formula	space group	case	functional	out-of-plane displacement of outer antimony atoms (positive away from the slab centre) [angstrom]
Zr$_{5}$Sb$_{3}$S(10$\bar{1}$0) slab	P6$_{3}$/mcm, No. 193	Sb termination above Zr	r2SCAN meta-GGA	0.14